According to PBE, Ga<sub>2</sub>CuAgSe<sub>4</sub> (space group I-4, no. 82) (+2% biaxial strain in the (001) plane) has a strain normal to the (001) plane of -2.530 %. According to MACE-MPA-0 (machine-learned potential), B2 AlIr (space group Pm-3m, no. 221) (remark: without LO-TO splitting) has a top optical phonon of 256 cm-1. According to AM05, TiGeO<sub>4</sub> (space group P-42<sub>1</sub>m, no. 113) has a mean electron mass of 1.30 m_e. According to PET-OMat-S (machine-learned potential), PbBi<sub>2</sub>Ca (space group P4/mmm, no. 123) has an elastic constant C44 of 17.45 GPa, a Poisson's ratio (Hill average) of 0.384, a longitudinal speed of sound in a polycrystal of 2.403 km/s, a transverse speed of sound in a polycrystal of 1.041 km/s and an elastic Debye temperature of 111.2 K. At the r²SCAN level, a sheet of Sn6MgZnO8 (+4% biaxial strain in its plane) shows a hole mass (harmonic mean over directions) of 3.958 m_e, an energy relative to the unstrained cell of 29.72 meV/atom and a mean in-plane stress, positive in tension of 3.131 N/m. According to PBE, ScTaO4 (space group P-4m2) has a lowest optical phonon at the zone centre (negative if imaginary) of -134.9 cm⁻¹, a mean electronic relative permittivity of 6.030, a long-wavelength refractive index (mean over directions) of 2.456 and a birefringence (extraordinary less ordinary index) of -0.295. According to PBEsol, Y3TaO7 (space group C2221) (-3% biaxial strain in the (001) plane) has a hole mass (harmonic mean over directions) of 1.808 m_e, an energy relative to the unstrained cell of 17.32 meV/atom and a mean in-plane stress, positive in tension of -7.287 GPa. At the LDA level, Li<sub>3</sub>SbS<sub>4</sub> (space group P-43m, no. 215) shows a theoretical band gap of 2.4 eV. According to r²SCAN, delta-TiH<sub>2</sub> (remark: doubtful: the average over energy may be far from the value at the Fermi level itself, and can even change the other way) has a density of states within about 0.2 eV of the Fermi level of 0.550 states/eV per atom. At the PBE+D3 level, ordered Sn<sub>0.8</sub>Ge<sub>0.2</sub>Se<sub>2</sub> (space group P-3m1, no. 164) (+2.4% uniaxial strain along [1-100]) shows a theoretical band gap of 0.0 eV. At the PBE level, Fe<sub>2</sub>Si<sub>5</sub> (space group P4/mmm, no. 123) (+1.5% biaxial strain in the (001) plane) shows a density of states within about 0.4 eV of the Fermi level of 0.429 states/eV per atom, an energy relative to the unstrained cell of 6.059 meV/atom and a mean in-plane stress, positive in tension of 4.776 GPa. According to PBE, Si<sub>2</sub>CO<sub>6</sub> (space group C222, no. 21) (remark: doubtful: it includes the strain energy of another functional's geometry) has an energy of formation of -2.1 eV/atom.